Relaxed structures from a DFT study of the reaction Si-H* + Zr(MeCp)2Me(OMe) → Si-Zr(MeCp)2(OMe)* + CH4 (ligand exchange on a hydrogen-ended surface) on Si(100)-(2×1), with one H on each dimer atom

They can include metastable forms, forms that only their symmetry keeps from distorting, and reference structures, such as a clean host or a free molecule. Many lattices were held, and may come from another functional. Learned potentials proposed many of the starting structures, and made any amorphous part.

A slab (13 C, 40 H, 1 O, 56 Si and 1 Zr atoms), relaxed in r2SCAN+rVV10 with the first 32 atoms held:
111
Lattice="10.8715 0 0 0 10.8715 0 0 0 30" pbc="T T F"
H 0.806 0.806 6.005
H 6.239 0.804 6
H 1.912 1.912 6.005
H 7.35 1.914 6
H 3.524 3.524 6.005
H 8.957 3.522 6
H 4.63 4.63 6.005
H 10.068 4.632 6
H 0.804 6.239 6
H 6.242 6.242 6.005
H 7.348 7.348 6.005
H 1.914 7.35 6
H 3.522 8.957 6
H 8.959 8.959 6.005
H 4.632 10.068 6
H 10.066 10.066 6.005
Si 0 0 6.928
Si 5.436 0 6.928
Si 2.718 2.718 6.928
Si 8.154 2.718 6.928
Si 0 5.436 6.928
Si 5.436 5.436 6.928
Si 2.718 8.154 6.928
Si 8.154 8.154 6.928
Si 4.077 1.359 8.287
Si 9.513 1.359 8.287
Si 1.359 4.077 8.287
Si 6.795 4.077 8.287
Si 4.077 6.795 8.287
Si 9.513 6.795 8.287
Si 1.359 9.513 8.287
Si 6.795 9.513 8.287
Si 8.13 0.025 9.646
Si 5.465 2.689 9.644
Si 10.845 2.737 9.639
Si 8.174 5.408 9.645
Si 2.695 5.459 9.637
Si 0.019 8.135 9.639
Si 5.414 8.181 9.639
Si 2.745 10.851 9.646
Si 1.35 1.356 10.915
Si 4.079 4.075 10.905
Si 6.796 6.803 10.912
Si 9.51 9.514 10.919
Si 6.798 1.356 11.098
Si 9.493 4.047 11.083
Si 1.358 6.799 11.068
Si 4.104 9.533 11.085
Si 10.859 0.004 12.241
Si 2.716 2.719 12.213
Si 5.436 5.438 12.214
Si 8.143 8.167 12.236
Si 10.853 5.424 12.436
Si 2.731 8.174 12.444
Si 8.152 2.685 12.529
Si 5.469 10.87 12.528
Si 4 1.459 13.725
Si 1.409 4.008 13.674
Si 6.696 4.156 13.729
Si 4.155 6.749 13.677
Si 9.433 6.848 13.675
Si 1.302 9.588 13.691
Si 9.569 1.206 13.794
Si 6.95 9.459 13.796
Si 2.209 0.517 14.921
Si 0.504 2.222 14.91
Si 4.837 3.315 14.922
Si 3.157 5.001 14.873
Si 7.645 5.947 14.922
Si 5.939 7.652 14.924
Si 10.407 8.602 14.873
Si 8.732 10.299 15.173
H 7.493 2.039 15.931
H 5.63 0.082 16.019
H 0.02 8.102 16.192
H 2.593 0.146 16.32
H 0.168 2.65 16.303
H 2.785 5.375 16.273
H 8.045 5.559 16.312
H 5.512 7.983 16.316
H 5.089 3.063 16.364
C 7.054 1.618 16.824
C 6.06 0.595 16.871
H 0.425 10.182 17.242
Zr 8.14 10.512 17.942
H 4.543 9.457 18.019
C 7.324 2.017 18.14
H 7.057 6.739 18.107
H 9.735 7.424 18.138
C 10.684 10.355 18.115
C 5.701 0.376 18.213
H 10.545 1.708 18.169
O 7.337 8.767 18.195
H 8.037 2.771 18.44
C 10.305 0.755 18.62
H 0.545 7.633 18.61
C 4.658 10.302 18.703
C 6.942 7.577 18.805
H 3.689 10.807 18.771
C 10.389 7.874 18.891
C 6.529 1.212 19.01
C 10.198 9.354 18.997
H 5.888 7.623 19.106
H 7.553 7.371 19.695
H 4.902 9.914 19.695
C 9.569 0.547 19.804
H 10.176 7.394 19.849
C 9.492 10.021 20.028
H 6.494 1.283 20.09
H 9.141 1.315 20.433
H 8.987 9.534 20.853

A slab (13 C, 40 H, 1 O, 56 Si and 1 Zr atoms), relaxed in r2SCAN+rVV10 with the first 32 atoms held:
111
Lattice="10.8715 0 0 0 10.8715 0 0 0 30" pbc="T T F"
H 0.806 0.806 6.006
H 6.239 0.804 6
H 1.912 1.912 6.006
H 7.35 1.914 6
H 3.524 3.524 6.006
H 8.957 3.522 6
H 4.63 4.63 6.006
H 10.068 4.632 6
H 0.804 6.239 6
H 6.242 6.242 6.006
H 7.348 7.348 6.006
H 1.914 7.35 6
H 3.522 8.957 6
H 8.959 8.959 6.006
H 4.632 10.068 6
H 10.066 10.066 6.006
Si 0 0 6.928
Si 5.436 0 6.928
Si 2.718 2.718 6.928
Si 8.154 2.718 6.928
Si 0 5.436 6.928
Si 5.436 5.436 6.928
Si 2.718 8.154 6.928
Si 8.154 8.154 6.928
Si 4.077 1.359 8.287
Si 9.513 1.359 8.287
Si 1.359 4.077 8.287
Si 6.795 4.077 8.287
Si 4.077 6.795 8.287
Si 9.513 6.795 8.287
Si 1.359 9.513 8.287
Si 6.795 9.513 8.287
Si 8.132 0.024 9.646
Si 5.465 2.689 9.644
Si 10.845 2.737 9.642
Si 8.175 5.408 9.646
Si 2.694 5.46 9.637
Si 0.019 8.135 9.64
Si 5.414 8.181 9.64
Si 2.743 10.852 9.646
Si 1.348 1.354 10.919
Si 4.079 4.076 10.903
Si 6.797 6.803 10.913
Si 9.512 9.514 10.921
Si 6.8 1.357 11.096
Si 9.494 4.05 11.086
Si 1.357 6.798 11.07
Si 4.099 9.531 11.084
Si 10.858 0.002 12.249
Si 2.715 2.721 12.211
Si 5.436 5.437 12.214
Si 8.146 8.167 12.236
Si 10.852 5.427 12.443
Si 2.725 8.173 12.449
Si 8.154 2.686 12.529
Si 5.469 10.87 12.518
Si 4.005 1.459 13.715
Si 1.41 4.007 13.676
Si 6.697 4.156 13.728
Si 4.153 6.747 13.677
Si 9.432 6.853 13.686
Si 1.296 9.584 13.705
Si 9.567 1.211 13.8
Si 6.944 9.461 13.784
Si 2.222 0.515 14.915
Si 0.511 2.217 14.914
Si 4.841 3.31 14.918
Si 3.161 4.997 14.875
Si 7.642 5.948 14.923
Si 5.938 7.655 14.915
Si 10.393 8.61 14.895
Si 8.71 10.31 15.168
H 5.604 0.03 16.084
H 7.398 2.052 16.069
H 10.859 8.118 16.228
H 2.618 0.15 16.312
H 0.186 2.635 16.312
H 2.788 5.369 16.275
H 8.035 5.559 16.314
H 5.515 8.002 16.304
H 5.097 3.047 16.358
C 6.98 1.578 16.947
C 6.026 0.515 16.956
H 0.377 10.549 17.027
Zr 8.169 10.465 17.943
H 6.546 6.845 18.036
C 10.701 10.575 17.957
H 4.661 9.224 18.053
O 7.442 8.682 18.181
C 5.701 0.21 18.289
C 7.254 1.92 18.277
H 10.358 1.879 18.27
H 10.539 8.418 18.503
C 10.247 0.864 18.624
H 7.938 2.689 18.607
H 8.173 6.839 18.749
C 7.231 7.402 18.687
C 10.353 9.454 18.752
C 4.716 10.062 18.751
H 3.715 10.504 18.819
C 6.509 1.039 19.115
H 6.786 7.451 19.69
H 4.977 9.672 19.737
C 9.613 0.455 19.821
C 9.686 9.912 19.912
H 6.486 1.055 20.198
H 9.159 1.106 20.557
H 9.066 8.034 20.745
C 9.189 9.075 21.045
H 8.229 9.434 21.426
H 9.899 9.097 21.879

A slab (13 C, 40 H, 1 O, 56 Si and 1 Zr atoms), relaxed in r2SCAN+rVV10 with the first 32 atoms held:
111
Lattice="10.8715 0 0 0 10.8715 0 0 0 30" pbc="T T F"
H 0.806 0.806 6.006
H 6.239 0.804 6
H 1.912 1.912 6.006
H 7.35 1.914 6
H 3.524 3.524 6.006
H 8.957 3.522 6
H 4.63 4.63 6.006
H 10.068 4.632 6
H 0.804 6.239 6
H 6.242 6.242 6.006
H 7.348 7.348 6.006
H 1.914 7.35 6
H 3.522 8.957 6
H 8.959 8.959 6.006
H 4.632 10.068 6
H 10.066 10.066 6.006
Si 0 0 6.928
Si 5.436 0 6.928
Si 2.718 2.718 6.928
Si 8.154 2.718 6.928
Si 0 5.436 6.928
Si 5.436 5.436 6.928
Si 2.718 8.154 6.928
Si 8.154 8.154 6.928
Si 4.077 1.359 8.287
Si 9.513 1.359 8.287
Si 1.359 4.077 8.287
Si 6.795 4.077 8.287
Si 4.077 6.795 8.287
Si 9.513 6.795 8.287
Si 1.359 9.513 8.287
Si 6.795 9.513 8.287
Si 8.133 0.024 9.642
Si 5.474 2.68 9.635
Si 10.846 2.739 9.643
Si 2.692 5.461 9.631
Si 0.012 8.139 9.639
Si 5.415 8.177 9.644
Si 8.175 5.415 9.654
Si 2.744 10.849 9.652
Si 1.342 1.349 10.922
Si 4.083 4.067 10.874
Si 6.803 6.814 10.932
Si 9.507 9.52 10.925
Si 6.807 1.351 11.093
Si 9.501 4.057 11.092
Si 1.35 6.799 11.058
Si 4.1 9.521 11.094
Si 2.727 2.72 12.188
Si 5.436 5.413 12.191
Si 10.849 0.003 12.261
Si 8.14 8.199 12.266
Si 2.704 8.161 12.447
Si 8.17 2.677 12.522
Si 10.859 5.443 12.453
Si 5.484 10.86 12.521
Si 4.134 6.707 13.638
Si 4.009 1.442 13.682
Si 1.44 4.011 13.658
Si 6.701 4.13 13.704
Si 9.439 6.885 13.697
Si 1.278 9.575 13.716
Si 9.564 1.213 13.823
Si 6.947 9.49 13.852
Si 2.234 0.504 14.894
Si 0.551 2.213 14.871
Si 4.878 3.246 14.913
Si 3.199 4.955 14.891
Si 7.621 5.949 14.862
Si 5.9 7.629 14.859
Si 10.366 8.654 14.946
Si 8.686 10.389 15.294
H 7.445 2.244 16.229
H 5.416 7.848 16.25
H 2.635 0.173 16.296
H 0.303 2.665 16.267
H 5.188 2.872 16.326
H 8.985 3.114 16.261
H 2.816 5.345 16.283
H 7.991 5.631 16.271
H 10.861 8.134 16.255
H 7.921 7.781 16.824
C 8.117 2.831 16.857
H 7.585 3.747 17.128
H 5.961 9.497 17.525
C 7.784 8.225 17.798
H 1.745 9.286 17.767
C 8.514 2.101 18.092
H 10.74 2.175 18.094
H 10.334 7.052 18.068
C 6.738 9.12 18.174
O 10.729 9.868 18.284
Zr 8.889 10.435 18.276
C 9.824 1.917 18.605
C 1.209 9.758 18.598
H 1.654 10.747 18.778
C 8.592 7.968 18.922
H 6.533 1.598 18.973
C 9.752 7.036 18.992
C 7.612 1.593 19.062
H 9.403 6.009 19.148
H 1.349 9.138 19.493
C 6.915 9.431 19.527
H 10.416 7.293 19.82
C 9.73 1.323 19.883
C 8.09 8.768 19.981
H 6.29 10.091 20.112
C 8.363 1.128 20.171
H 10.561 1.041 20.516
H 8.494 8.802 20.986
H 7.962 0.7 21.079
